Simulation summary

Calculations on Ca3Mg2N2F4 (Immm) (non-spin-polarized) with r²SCAN yield a volume of 14.0 Å³ per atom.

With r²SCAN, we obtain for Li2HfV2O5 (C2/m) a volume of 9.6 Å³ per atom.

Calculations on NaBaPtF (P4/nmm) with HSE yield a volume of 23.7 Å³ per atom.

Calculations on LiMnF4 (P21/c) with GGA-PBE yield a volume of 11.9 Å³ per atom.

Calculations on Cs2H17 (P3) with r²SCAN yield a volume of 15.0 Å³ per atom.

With r²SCAN, we obtain for MoSeI (F-43m) a volume of 24.9 Å³ per atom.

With r²SCAN, we obtain for KMn2AsS (Cmcm) a volume of 23.1 Å³ per atom.

Calculations on Li4MnCrN4 (Pmmn) with r²SCAN yield a volume of 10.0 Å³ per atom.